First-principles data

Within SCAN, HfIrMnSn [F-43m] is found to have a ΔH_f of -0.48 eV/atom.
Within AM05, barium hexafluoroiridate(IV) [R-3m] (remark: doubtful: it includes the strain energy of another functional's geometry) is found to have a ΔH_f of -2.38 eV/atom.
AgAlHfSe4 [I-4] was studied in HSE06, where its ΔH_f equals -0.94 eV/atom.
monoclinic cobalt monogermanide [C2/m] was studied in RPA@r²SCAN (remark: doubtful: it includes the strain energy of another functional's geometry), where its ΔH_f equals -0.11 eV/atom.